Computed values

r2SCAN+rVV10 with HSE06 band edges run on cesium hexachlorogermanate (space group Fm-3m, cubic), Cl-site O (OCl), at the chemical potential limit most favorable to the defect finished: E_form at the VBM (q = +1) = 0.85 eV, E_form at the VBM (q = 0) = 2.45 eV, E_form at the VBM (q = -1) = 4.84 eV
DFT-HSE06 run on sphalerite zinc telluride, Te-site P neighboring a Zn-site vacancy (PTe–VZn) (remark: P_Te–v_Zn can rearrange into a lower defect) finished: total magnetic moment in charge state -1 = 0 μB, total magnetic moment in charge state -2 = 1 μB, total magnetic moment in charge state -3 = 0 μB
r2SCAN on a learned potential's paths run on Ta₇Ru₆B₈ (space group P6/m, hexagonal), B diffusion via vacancies, path: the easiest that leads in all three directions finished: 3D percolation barrier for hops only between the migrating ion's own lattice sites = 4.44 eV
r2SCAN with HSE06 band edges run on ZnTa2O6 (space group Pbcn), N on O's site, site 8d at 0.24 0.21 0.07, in the growth that favours it most finished: formation energy with the Fermi level at midgap = 1.79 eV
r2SCAN+rVV10 run on spinel Y₂ZnSe₄, (110) face, terminated by a half-occupied layer of YSe₂ over YZnSe₂, from the bulk band edges finished: E_vac − E_CBM = 5.34 eV
DFT-r2SCAN run on Nb3Al2N (space group P4132), (111) surface, ending in Nb (out of Nb3N) over Al and, on the other side, ending in Nb2N (out of Nb3N) over Al finished: avg. surface energy γs = 2.31 J/m2, mean tensile surface stress averaged over in-plane directions = 2.0 N/m
DFT-r2SCAN run on periclase (magnesium oxide), O-site F neighboring O-site F (FO–FO) finished: metastable charge-state transition level (2+/+) referenced to the VBM = 5.25 eV, metastable charge-state transition level (+/0) referenced to the VBM = 5.32 eV
r2SCAN+U run on SmTiO3 (space group Pnma), (010) surface, ending in half a plane of SmO over O, from the bulk band edges (remark: 4f levels left out) finished: VBM depth below vacuum = 2.48 eV